Simulation summary

[rev-vdW-DF2//r²SCAN+rVV10] H-terminated Si(100)-(2×1) with one H per dimer atom, reaction Si-H* + Sn(iPr)(NMe2)3 → Si-Sn(iPr)(NMe2)2* + HNMe2 (ligand exchange on a hydrogen-ended surface), A_cell = 1.18 nm² (remark: not checked against measurements; includes a rearrangement after desorption): overall barrier height including desorption, max(E_j − E_i) over all states i and later states j = 0.30 eV
[PBEsol on HSE06 geometries] monoclinic ZrO2 (space group P21/c), Cl on O's site next to Ta on Zr's site, charge +1, spin 1/2, on the O site with 3 Zr at a mean 2.09 Å, about C1 symmetry, nucleus: Zr with 7 O at 2.04 to 2.25 Å, 3.34 Å from the atom with the most spin (remark: hardly checked against measurements for such a metal; the isotropic part lacks core polarization): ⁹¹Zr dipolar hyperfine term T (A∥ = a_iso + 2T) = 0.57 MHz
[r²SCAN] RhSi (space group Pnma), interstitial Ti (remark: not checked against measurements): dissolution energy of Ti, referenced to bulk Ti = 2.47 eV
[r²SCAN with HSE06 band edges] zinc-blende boron phosphide, B-site Cd (remark: not converged with the cell's size; this method missed its lab check on levels): ZPL position for electron capture by a center of charge 0 = 1.03 eV, reorganisation energy λ for electron capture by a centre of charge 0 = 0.12 eV, mean phonon energy ħω for electron capture at q = 0 = 82 meV, lower-bound Huang-Rhys factor for capture of an electron by the defect with charge 0 = 1.5, classical energy barrier to non-radiative electron capture by the defect in charge state 0 = 1.68 eV, emission FWHM at 300 K for electron capture in charge state 0 = 0.25 eV